Computed values

Cs2Mo2O7 (C2/c, no. 15) by r²SCAN → calculated smallest direct band-gap energy Eg,dir 4.50 eV